{"compound": "rutile SnO2", "system": "(001)-plane biaxial strain: -1%", "method": "rigid-ion Morse (force field)", "remark": "without LO-TO splitting", "highest optical phonon frequency at Γ [cm-1]": 881, "experiment": "unstrained SnO2 (rutile, P42/mnm): highest zone-centre phonon 776 cm⁻¹ (single crystal, B2g, Raman)"}
{"compound": "tetragonal In2AlNAs2", "space_group": "I-4m2", "method": "PET-OMAD-S (machine-learned potential)", "C44 [GPa]": 44.24, "Hill-averaged Poisson ratio": 0.297, "Vickers hardness (empirical model) [GPa]": 5.466, "longitudinal wave velocity of the polycrystalline aggregate [km s⁻¹]": 4.838, "transverse acoustic velocity vT in polycrystalline form [km s⁻¹]": 2.598, "Debye temperature (elastic) [K]": 309.6}